Simulation summary

- elementary step SiH₂I₂* → SiH₂I* + I* on the Si termination of CoSi₂(111) at 5.4 nm⁻² Co precoverage, 1.12 nm² cell: r2SCAN+rVV10//rev-vdW-DF2 (remark: the same calculation in rev-vdW-DF2 missed its lab check on clean surfaces' barriers; may include the slab's own magnetism; the saddle has no imaginary mode on a rigid slab; the barrier may be too low, as DFT didn't follow the whole path; an earlier saddle may be higher) reverse activation energy relative to the separately adsorbed products 1.74 eV
- monoclinic HfO₂, Nb-on-Hf substitution complexed with a F interstitial defect (Nb_Hf–Fᵢ), charge +1, spin 1/2, about C1 symmetry: DD-PBE0 on HSE06 geometries total net spin on fluorine atoms 0.09 electrons, total net spin on hafnium atoms -0.02 electrons, total net spin on niobium atoms 0.00 electrons, total net spin on oxygen atoms 0.93 electrons
- hydroxylated m-ZrO₂(001), bridging OH 7.5 nm⁻², etch step *Zr + *OH + HF(g) + NH3(g) → *Zr-F + H2O(g) + NH3(g) (HF turning OH into H2O, with NH3 as the proton's relay), 1.07 nm² cell: HSE06-D3(BJ)//r2SCAN+rVV10 (remark: not checked against measurements) total binding energy of the two coadsorbed reactants relative to the free molecules and surface (negative if bound) -1.24 eV, ΔE (separated reactants → separated products) 0.44 eV
- Dy2O3 (space group Ia-3), interstitial Au: r²SCAN QTAIM charge of the Au atom with the defect in the +4 charge state 1.06 e, QTAIM charge of the Au atom with the defect in the +3 charge state 0.91 e, QTAIM charge of the Au atom with the defect in the +1 charge state 0.27 e, QTAIM charge of the Au atom with the defect in the -1 charge state -0.71 e
- two H at a single O vacancy site in amorphous In Zn oxide with In and Zn in the atomic ratio 1:2, mean over sites: r2SCAN + transition-state theory (remark: a learned potential made the glass; not checked against measurements) log10(k/s⁻¹) of the lowest-barrier metal-to-metal H hop at 100 °C, q = 0 4.9, log10(k/s⁻¹) of the lowest-barrier metal-to-metal H hop at 250 °C, q = 0 7.3, log10(k/s⁻¹) of the lowest-barrier metal-to-metal H hop at 400 °C, q = 0 8.6
- α-cristobalite SiO₂(101) with a single-silanol density of 4.9 nm⁻², band of the rock of CH3 bonded to N (the highest in wavenumber of 3 such; 3 modes per cell) at the reacting site after the step O-SiMe3* + Sn(NMe2)4 → O-Sn(NMe2)3* + SiMe3(NMe2) (earlier: SiMe3(NMe2) binds at O-H and loses NMe2 as HNMe2), 1.6 nm² cell: r2SCAN+rVV10 (remark: the product may have lower forms) share of the assigned vibration in the band 74 %
- fluorinated wurtzite ZnO(10-10) with 11.9 F per nm², surface O atom (bonded to 2 Zn, and to Si of the adsorbate; 1.5 Å below the adsorbate-free surface's top heavy atom) beside reacted SiHCl3 (split into Cl2HSi (on O) and Cl (on Zn)), coverage 0.75 per nm²: HSE06 ΔSCF on r2SCAN+rVV10 geometries (remark: its lab check passed, but had no case like this; the surface is metastable, as it has a lower form; other products may be lower) O 1s core-level binding energy (CLBE, from the surface's pre-adsorption vacuum level, aligned to one measured peak) 538.86 eV, O 1s chemical shift referenced to the substrate's own O 1s line 1.61 eV
- gaseous S(NMe2)2, name: bis(dimethylamido)sulfur: B2GP-PLYP-D3(BJ)//ωB97X-D3(BJ) (remark: not checked against measurements) IE_v 8.08 eV, adiabatic ionization energy (AIE) 7.17 eV
- zircon-type HfSiO₄, N-on-O substitution complexed with a H interstitial defect (N_O–Hᵢ), charge +2, atom: Hf with 7 O at 2.01 to 2.43 Å and 1 N at 2.20 Å, 2.2 Å from the defect: HSE06 ΔSCF on r2SCAN geometries (remark: such values missed their lab check, which had only other elements; the frozen core may make Hf's shifts 10 to 20% too large) Hf 4f XPS chemical shift relative to the defect-free host 0.65 eV
- luzonite-type Ga₀.₇₅Al₀.₂₅As, Pt-on-Al substitution (Pt_Al), an ordered alloy: DD-RSH-CAM (remark: a lower state may be missing) E_ZPL (electron capture, initial charge 0) 1.05 eV, Franck–Condon shift for electron capture at charge 0 0.17 eV, average phonon energy for electron capture in charge state 0 20 meV, Huang–Rhys factor (lower bound) for electron capture in the 0 charge state 8.4, classical activation energy for non-radiative electron capture by a centre of charge 0 1.11 eV, E_em (radiative e⁻ capture, initial charge 0) 0.88 eV
- zinc-blende InP, O-on-P substitution complexed with a Si-on-In substitution (O_P–Si_In), charge +1, spin 1/2, about Cs symmetry, nucleus: In with 4 P at 2.55 to 2.57 Å, 4.16 Å from the atom with the most spin, mean of 2 alike: DD-PBE0 on HSE06 geometries (remark: this charge is never the stable one; the isotropic part lacks core polarization) Fermi contact hyperfine parameter a of ¹¹⁵In 92.7 MHz, ¹¹⁵In dipolar hyperfine coupling T (A∥ = A_iso + 2T) 5.44 MHz
- interstitial Rh in amorphous Ga₂O₃, mean over cells' lowest sites: PBEsol on r2SCAN geometries (remark: not checked against measurements; a learned potential made the glass) ε(2+/3+) − E_v 0.88 eV, ε(+/2+) − E_v 1.07 eV